rev-vdW-DF2 run on Ni(PF₃)₄(a) → Ni(PF₃)₃(a) + PF₃(a), NiSi(111), Ni/Si termination finished: transition-state Ni–P bond length for the bond being broken = 2.29 Å, imaginary frequency of the transition state (magnitude, rigid slab) = 39 cm^-1, net adsorbate charge at the transition state from Bader analysis = -0.22 e, zero-point energy contribution to the forward activation barrier = -0.03 eV